Calculated properties

PBEsol on rescaled r²SCAN geometries run on an extra F atom in amorphous W2C, in one cell, at the most stable site, with nearby atoms W 2.21, W 2.25, W 2.39, C 2.50, W 2.62, W 2.79 Å away, without zero-point energy (remark: not checked against measurements; a most stable site has a host atom moved to another place, and a lower one may have been missed; a learned potential made the glass) finished: solution energy E_sol at the lowest-energy site (per atom, referenced to F2 gas) = -1.49 eV
GGA-PBEsol run on hydroxyl-covered (0001) face of alpha-Al2O3 with 15.3 bridged OH groups/nm², band of the Al-O stretch of OH bonded to two Al (mixed with the bend of OH bonded to two Al; one mode per cell) at the reacting site before the step O-H* + (O)2MoF4* → (O)3MoF3* + HF (earlier: MoF6 binds at O-H and loses F as HF, then the grafted group loses F as HF to another O-H), 1.4 nm² surface cell finished: mean length of the bonds involved in the stretch = 1.811 Å
harmonic transition-state theory on optB88-vdW//rev-vdW-DF2 run on dissociation of WO2* into WO* and O* on the Si-terminated (112) surface of tetragonal WSi2 precovered with 12.1 O atoms/nm², supercell area of 1.24 nm² (remark: the same calculation in rev-vdW-DF2 missed its lab check on clean surfaces' barriers; the surface itself rearranges; the layer rearranges into a higher form than its reference, and a lower one may exist; an adsorbed state may be short-lived; may include a further rebuilding of the surface; no saddle, and the path may rise further) finished: lg(k_fwd/s⁻¹) at 200 °C = -10.4, lg(k_fwd/s⁻¹) at 300 °C = -6.4, lg(k_fwd/s⁻¹) at 400 °C = -3.7
r²SCAN+rVV10 run on amorphous Si4O5N2 network, reaction Si-N + HCl → Si-Cl + H-N of one molecule with one Si-N bond, lowest among the bonds of this kind examined (remark: barely checked against measurements; a learned potential made the glass; probably about 0.2 eV too low, to judge by coupled cluster on molecules; the attacked bond doesn't fully break) finished: relative TS energy ΔETS (w.r.t. the gas-phase reactant and guest-free glass) = -0.41 eV
HISS + one-dimensional multiphonon theory with HSE06 coupling run on 4H-SiC [P63mc], Al on Si's site next to a vacancy of Si, on the hexagonal site of Si and the quasi-cubic site of Si, net spin 1 μB at charge 0 and 2 μB at charge -1, in a metastable form at charge 0 (remark: the same atoms are lower as another defect; may be a broken-symmetry spin state; the spin is unsure; the pair isn't bound at some charges; from an extrapolated curve; other routes probably dominate; such values missed their lab check badly, and real capture can be far faster) finished: σp(T = 300 K) for direct multiphonon capture of a hole at a defect of charge -1 = 4.7e-15 cm²
CCSD(T)//ωB97X-D3(BJ) run on gas-phase dissociative electron attachment e⁻ + VCl3(OEt) → VCl2(OEt) + Cl⁻ (remark: not checked against measurements; some of this molecule's thresholds have a large triples correction) finished: reaction threshold energy from thermochemistry at 0 K = -0.24 eV
r²SCAN run on bare buckled-dimer Ge(100)-p(2×2) + F (1.6 nm⁻²), recoil ejection of F from the surface, primary knock-on atom F in the topmost position, 1 F–Ge bond to the slab, directed along the normal toward vacuum, 1.28 nm² cell, 0 K (remark: Bader's method divides the host's own bonds unreliably) finished: mean Bader charge on the bonded Ge neighbors before the kick = 0.60 e
HSE06 ΔSCF on r²SCAN+rVV10 geometries run on amorphous SiO2 surface at a coverage of 4.1 OH per nm², Si atom (in I2Si; bonded to 2 I, and to 2 O of the surface) of the adsorbed product of the step O-H* + O-SiI3* → (O)2SiI2* + HI (earlier: SiI4 binds at O-H and loses I as HI), adsorbed at an areal density of 0.69/nm² (remark: its lab check passed, but had no case like this; one small patch, and a learned potential made the glass; the surface is metastable, as it has a lower form; the product may have lower forms) finished: Si 2p3/2 core ionization energy (relative to the vacuum level of the surface with no adsorbate, calibrated using one experimental peak) = 108.95 eV, XPS chemical shift of Si 2p3/2 from the substrate component = 0.04 eV
r²SCAN run on amorphous indium zinc oxide with an atomic In:Zn ratio of 1:5, 60 Zn atoms, defect-free quenched configuration #5 (remark: such values missed their lab check; a learned potential made the glass) finished: mean absolute ⁶⁷Zn quadrupolar coupling constant C_Q over all sites = 18.9 MHz, average absolute nuclear quadrupole coupling constant (C_Q) of ⁶⁷Zn for the 52 sites with 4-fold oxygen coordination = 19.8 MHz, average absolute nuclear quadrupole coupling constant (C_Q) of ⁶⁷Zn for the 8 sites with 5-fold oxygen coordination = 13.4 MHz
RPBE//rev-vdW-DF2 run on SiHI2 on Ni/Si-terminated NiSi(111) with 1.3 iPr-amd nm⁻² preadsorbed, 1.54 nm² cell, iPr-amd: N,N'-diisopropylacetamidinate (remark: the same calculation in rev-vdW-DF2 missed its lab check on clean surfaces) finished: energy of formation from HI(g), SiH4(g) and H2(g) = -0.68 eV
r²SCAN run on ZrO2 [P2_1/c, no. 14], baddeleyite type, a < b < c, β = 99°, shear plane (011), shear direction [100], all other σij = 0 finished: shear-induced dilatation at 1.4% shear strain = -0.2 %, shear-induced dilatation at 3.5% shear strain = -0.5 %, shear-induced dilatation at 7% shear strain = -1.0 %, shear-induced dilatation at 10.5% shear strain = -1.5 %, shear-induced dilatation at 12.2% shear strain = -1.6 %, shear-induced dilatation at 14% shear strain = -1.4 %
r²SCAN+rVV10 on r²SCAN geometries run on clean Si(100)-p(2×2) buckled-dimer surface after addition of 0.8 HCl per nm², recoil ejection of H from the surface, outward normal impulse on the hydrogen atom, bound to 1 surface silicon atom and recessed 0.49 Å from the highest atom, 1.18 nm² simulation cell at 0 K (remark: the same calculation in r2SCAN missed its lab check on differences between elements' cohesive energies) finished: unrelaxed binding energy of H (cost of removal as a neutral atom, all atoms fixed) = 3.49 eV
r²SCAN with a full core hole run on a-InGaZnO (In:Ga:Zn = 5:1:6), O atom (of a hydroxyl; neighbours Zn at 1.98 Å (which has 4 O), Zn at 2.00 Å (4 O), In at 2.20 Å (5 O); H at 1.007 Å; 1.01 Å from the defect) at interstitial H (charge +1; as a hydroxyl; nearest metals Zn at 2.4 Å, Zn at 2.4 Å, In at 2.6 Å, Ga at 2.7 Å and In at 2.9 Å), 1 eV broadening, energies calibrated against the measured ZnO peak (remark: not checked against measurements; a learned potential made the glass) finished: σ_abs at the only O K-edge peak = 1.56 Mb
HSE06 ΔSCF on r²SCAN geometries run on a-InGaZnO (In:Ga:Zn = 3:1:2), Ga atom (with a share of the trapped electrons; neighbours O at 1.86, 1.87 and 2.00 Å; nearest metal In at 2.68 Å; 2.76 Å from the defect) at interstitial H (charge -1; as a hydroxyl; nearest metals Zn at 2.6 Å, In at 2.8 Å, Ga at 2.8 Å, In at 2.8 Å and Zn at 2.9 Å) (remark: not checked against measurements; a learned potential made the glass; it may ionize in a larger cell; metals trap two of the electrons, and in HSE06 such forms are almost never as stable as charge +1; without the cell's charged background, about 0.2 eV higher per unit of positive charge) finished: Ga 2p chemical shift in binding energy, referenced to the average of all Ga sites in the defect-free film = -0.98 eV
transition-state theory with Eckart tunneling on PW6B95-D3(BJ)//ωB97X-D3(BJ) run on gas-phase abstraction Si(CH3)3(N(CH3)2) + O → Si(CH3)3(N(CH2)(CH3)) + OH (remark: overstated, as the saddle lies below the reactants) finished: log₁₀[k∞(100 °C)/(cm³ molec⁻¹ s⁻¹)] = -9.6, log₁₀[k∞(200 °C)/(cm³ molec⁻¹ s⁻¹)] = -10.0, log₁₀[k∞(300 °C)/(cm³ molec⁻¹ s⁻¹)] = -10.3, log₁₀[k∞(400 °C)/(cm³ molec⁻¹ s⁻¹)] = -10.5
PBEsol on r²SCAN geometries run on an extra Zn atom in amorphous Ni55W45, relaxed from the largest voids, mean over sites (remark: not checked against measurements; a learned potential made the glass; other atoms move most in some hops) finished: solution energy at the transition state of the lowest-barrier hop (bulk Zn reference) = 1.97 eV
PBEsol on r²SCAN geometries run on Re [P6_3/mmc, no. 194], Bi substitutional (remark: not checked against measurements) finished: dissolution energy of Bi, referenced to bulk Bi = 3.03 eV
optB88-vdW//rev-vdW-DF2 run on reaction 2 MoF6(g) + 4 (CH3)2NNH2(g) → Mo2N(s) + 4 CH3NCH2(g) + 3/2 N2(g) + 12 HF(g) (remark: this method missed its lab check, putting depositions too far uphill) finished: reaction energy from total electronic energies = 4.40 eV, reaction Gibbs energy at 200 °C with all gaseous species at partial pressures of 1 bar = -4.58 eV, reaction Gibbs energy at 300 °C with all gaseous species at partial pressures of 1 bar = -6.27 eV, reaction Gibbs energy at 400 °C with all gaseous species at partial pressures of 1 bar = -7.96 eV
rev-vdW-DF2 run on clean Pt(111) single-crystal surface, ordered monolayer of the phosphonic acid C11H25O3P (R-PO(OH)2 → RPO3H* + ½ H2, R = undecyl), 1-molecule cell, 3.75 molecules/nm² (remark: this kind of calculation missed its lab check; such changes were mostly too negative) finished: change in work function after coating (Δφ) = -1.71 eV
HSE run on Al7BN8 [Cm], interstitial Ru, an ordered alloy (remark: a lower state may be missing; the carriers may be the host's own; a charge may not be stable; this method missed its lab check) finished: lowest charge state that is stable = -2 e
HSE06 ΔSCF on r²SCAN geometries run on beta-Ga2O3 [C2/m, no. 12], substitutional F on the O site neighboring substitutional Sn on the Ga site, charge 0, on the O site with 3 Ga at 1.84 to 1.94 Å and the Ga site with 6 O at 1.94 to 2.07 Å, atom: O with 2 Ga at 1.82 to 1.83 Å and 1 Sn at 2.13 Å, 2.1 Å from the defect (remark: such values missed their lab check) finished: O 1s XPS chemical shift vs. the equivalent site in the defect-free crystal = -0.49 eV, O 1s BE shift referenced to the mean over O sites in the pristine host = -0.36 eV
r²SCAN+rVV10 run on SiMe2(NMe2)2 adsorbed on fluorinated bixbyite In2O3(111), with 3.4 bridging F per nm², coverage 0.56 per nm², intact (remark: a bond of the surface opens) finished: adsorbate charge state from Bader charge analysis (net charge, electron gain negative) = 0.19 e, ΔE_vac on adsorption = -0.95 eV
HSE06 ΔSCF on r²SCAN geometries run on amorphous In-Zn oxide (In:Zn = 2:1), In atom (neighbours O at 2.05, 2.18, 2.19, 2.24 and 2.56 Å; H at 1.79 Å; nearest metal Zn at 3.02 Å; 1.79 Å from the defect) at an O vacancy holding two H (charge 0; as two H on metals; the missing O was bonded to 4 In; nearest metals In at 1.9 Å, In at 2.1 Å, In at 2.4 Å, In at 2.6 Å and In at 3.4 Å) (remark: not checked against measurements; a learned potential made the glass) finished: In 3d chemical shift in binding energy, referenced to the average of all In sites in the defect-free film = -0.13 eV
harmonic transition-state theory on RPBE//rev-vdW-DF2 run on AlH3Cl* → AlH2Cl* + H* on Mo(110) (remark: the path may not begin at the reactant's pose; no saddle was found on the path) finished: log10 of the reverse reaction rate per site in s⁻¹ at unit coverages and 300 °C = 5.1
r²SCAN ΔSCF run on ordered Hf0.5Zr0.5O2 [Pc, no. 7], substitutional Ta on the Hf site neighboring substitutional Y on the Hf site, polar orthorhombic phase, Hf and Zr in alternate (001) planes, charge 0, atom: Y with 7 O at 2.15 to 2.35 Å, part of the defect (remark: such values missed their lab check, which had only other elements) finished: Y 3d core-level binding energy shift relative to substitutional Y on the Hf site in charge state -1 = 0.23 eV, Y 3d BE shift due to initial-state effects, relative to the Y-on-Hf defect at q = -1 = 0.23 eV, core-hole screening contribution to the Y 3d binding-energy shift with respect to substitutional Y_Hf with charge -1 = 0.00 eV
harmonic transition-state theory on RPBE//rev-vdW-DF2 run on decomposition of SiH2I2* to SiHI2* + H* over silicon-terminated NbSi2(10-12) with preadsorbed fluorine (16.3 atoms/nm²), supercell area of 1.53 nm² (remark: the layer has a lower arrangement that the search missed; the surface itself rearranges; the layer rearranges into a higher form than its reference, and a lower one may exist; may include a further rebuilding of the surface; only an estimate, as no saddle converged) finished: log10 of the unblocked reaction probability per gas-surface encounter at 300 °C (no blocking by the layer) = -28.8
r²SCAN+rVV10 run on Re on In's site in free-standing monolayer InSe (remark: not checked against measurements) finished: neutral formation energy from hcp Re and solid In = 4.21 eV
r²SCAN run on TaC [Fm-3m, no. 225], suspended (100)-oriented film, 1.34 nm in thickness,, at 300 K, for charge transport in the [011] direction in a slab of 6 atomic planes (remark: not checked against measurements) finished: Sharvin conductance per unit width with EF shifted by -0.2 eV = 16.1 G₀/nm, Sharvin conductance per unit width with EF shifted by -0.1 eV = 16.6 G₀/nm, Sharvin conductance per unit width with EF shifted by +0.1 eV = 17.3 G₀/nm, Sharvin conductance per unit width with EF shifted by +0.2 eV = 18.7 G₀/nm
B3LYP-D4/C-PCM run on Ga–As bond cleavage in Ga(OH)2(H2O)-AsH2 (a cluster model of GaAs) by HF in aqueous solution, 2 extra explicit H2O, [etchant] = 1 M, incoming ligand coordinates to the metal first (remark: this method missed its lab check; the metal has fewer neighbors than in many solids, so may react far more easily than its film; the metal may hold too few waters; ωB97M-V's barriers on metals are below measured ones) finished: rise in G at 25 °C evaluated between the same two points as the ωB97M-V barrier = 70.2 kJ/mol
optB88-vdW//rev-vdW-DF2 run on reaction Ni(dmap)* → Ni* + dmap* on Ni(111), dmap: 1-dimethylamino-2-propoxide (remark: the same calculation in rev-vdW-DF2 missed its lab check; no saddle, as the path falls straight to the products) finished: energy of the highest point on the proposed path relative to the adsorbed reactant = 0.56 eV
optB88-vdW//rev-vdW-DF2 run on the reaction Ru(C6H6)(chd)* → Ru(cyclo[CCHCHCHCHCH])(chd)* + H* on Ru(0001) precovered with 7.5 CO per nm², 1.59 nm² cell, chd: 1,3-cyclohexadiene (remark: the same calculation in rev-vdW-DF2 missed its lab check on clean surfaces' barriers; any barrier to entering the layer is left out) finished: ETS − E(gas-phase reactant) = -0.79 eV
harmonic transition-state theory on rev-vdW-DF2 run on Co(CO)3(NO)* dissociation to Co(CO)2(NO)* and CO* on Co–Si-terminated CoSi(100) with an adlayer of 20.5 Co atoms nm⁻², supercell area of 1.17 nm² (remark: this method missed its lab check on clean surfaces' barriers; may be too fast, as any rise to the separated fragments isn't counted) finished: log10 of the reaction probability per incident gas molecule at 300 °C = 0.0